First-principles data

Au2LaPd3 (P6/mmm, hexagonal) | DFT-PBEsol | elastic constant C33 277.0 GPa | elastic constant C44 49.38 GPa | Drude plasma energy (mean over directions) 4.156 eV | Drude plasma energy (in the basal plane) 3.307 eV | Drude plasma energy (along c) 5.471 eV | resistivity times mean free path, ρλ (mean over directions) 16.51 10⁻¹⁶ Ω m²
FK2O2Rh (P-3m1, trigonal) | DFT-PBEsol | elastic constant C33 151.4 GPa | elastic constant C44 48.59 GPa | Poisson's ratio (Hill average) 0.257 | longitudinal speed of sound in a polycrystal 5.987 km/s | transverse speed of sound in a polycrystal 3.425 km/s | elastic Debye temperature 473.6 K
CsO3Ta (R-3, rhombohedral) | DFT-PBEsol | elastic constant C33 33.85 GPa | elastic constant C44 22.61 GPa | Poisson's ratio (Hill average) 0.268 | longitudinal speed of sound in a polycrystal 3.728 km/s | transverse speed of sound in a polycrystal 2.099 km/s | elastic Debye temperature 267.0 K
Ba2BrClH2O2 (P3m1, trigonal) | DFT-PBEsol | elastic constant C33 56.15 GPa | elastic constant C44 4.65 GPa | Poisson's ratio (Hill average) 0.362 | longitudinal speed of sound in a polycrystal 3.361 km/s | transverse speed of sound in a polycrystal 1.561 km/s | elastic Debye temperature 186.7 K
Ba3CuN2O (P4/mmm) | DFT (LDA) | elastic constant C33 176.0 GPa | elastic constant C44 22.00 GPa | Poisson's ratio (Hill average) 0.321 | longitudinal speed of sound in a polycrystal 4.505 km/s | transverse speed of sound in a polycrystal 2.313 km/s | elastic Debye temperature 283.7 K
CuHf4N2S (P-6m2, hexagonal) | DFT-PBEsol | elastic constant C33 295.4 GPa | elastic constant C44 105.2 GPa | Poisson's ratio (Hill average) 0.274 | longitudinal speed of sound in a polycrystal 5.100 km/s | transverse speed of sound in a polycrystal 2.847 km/s | elastic Debye temperature 389.1 K
AsLa2O2 (I4/mmm, tetragonal) | DFT-HSE06 | elastic constant C33 113.9 GPa | elastic constant C44 14.43 GPa | Poisson's ratio (Hill average) 0.331 | longitudinal speed of sound in a polycrystal 4.149 km/s | transverse speed of sound in a polycrystal 2.084 km/s | elastic Debye temperature 250.3 K
BaNi (P63/mmc) | DFT-HSE06 | elastic constant C33 69.42 GPa | elastic constant C44 12.94 GPa | Poisson's ratio (Hill average) 0.331 | longitudinal speed of sound in a polycrystal 2.951 km/s | transverse speed of sound in a polycrystal 1.482 km/s | elastic Debye temperature 164.2 K
Al2BeTe4 (I-4, tetragonal) | DFT-PBEsol | elastic constant C33 58.18 GPa | elastic constant C44 30.97 GPa | Poisson's ratio (Hill average) 0.238 | longitudinal speed of sound in a polycrystal 3.824 km/s | transverse speed of sound in a polycrystal 2.242 km/s | elastic Debye temperature 243.3 K
InLuN2 (I41/amd, tetragonal) | DFT-PBEsol | elastic constant C33 319.7 GPa | elastic constant C44 124.0 GPa | Poisson's ratio (Hill average) 0.248 | longitudinal speed of sound in a polycrystal 5.643 km/s | transverse speed of sound in a polycrystal 3.268 km/s | elastic Debye temperature 459.9 K
ClF2Na3 (P-3m1, trigonal) | DFT (LDA) | elastic constant C33 69.98 GPa | elastic constant C44 33.75 GPa | Poisson's ratio (Hill average) 0.250 | longitudinal speed of sound in a polycrystal 5.492 km/s | transverse speed of sound in a polycrystal 3.173 km/s | elastic Debye temperature 431.6 K
Mg2Pb2SnS5 (R3m) | DFT-PBEsol | elastic constant C33 107.8 GPa | elastic constant C44 45.62 GPa | Poisson's ratio (Hill average) 0.282 | longitudinal speed of sound in a polycrystal 4.469 km/s | transverse speed of sound in a polycrystal 2.462 km/s | elastic Debye temperature 291.4 K